Computed values

Calculations on a (100)-oriented film of Rh$_{6}$CoPt$_{2}$ (thickness: approx. 11 Å, indexing: ordered cell, substitution: Cu for outermost Rh) with DFT-r2SCAN (remark: doubtful) yield a work function of 4.7 eV.